{"formula": "oxygen-vacancy–hydrogen complex near the interface of an amorphous ZrO2 film on amorphous Al2O3", "case": "5.2 Å from interface 1 on the amorphous Al2O3 side", "xc": "TASK", "remark": "one site in one model; includes a wider rearrangement of the stack; its depth differs with its charge; the same calculation in HSE06 missed its lab check", "transition level above valence band of amorphous ZrO2 (+1/-1) [eV]": 4.32}